Computed values

Crystal; Symmetry; Case; Theory; Remark; Vacancy trapping energy of interstitial nitrogen neglecting zero-point energy (positive when trapping is favorable) [eV]; N–vacancy binding energy (relative to interstitial N, positive for attraction, with r2SCAN ZPE correction) [eV]
tungsten silicide (WSi2); No. 139; N bound to the Si vacancy, N coordinated by 1 Si and 4 W; RPBE on rescaled r²SCAN geometries; not checked against measurements; 1.44; 1.48
platinum dialuminide (PtAl2); No. 225; N bound to the Pt vacancy, nearest neighbors of N: 4 Al; PBEsol on rescaled r²SCAN geometries; "not checked against measurements; the lowest interstitial has a host atom off its site, which may take a high barrier to reach; in the undisturbed crystal it would dissolve less, bind to vacancies much more strongly and perhaps move faster"; 1.58; 1.59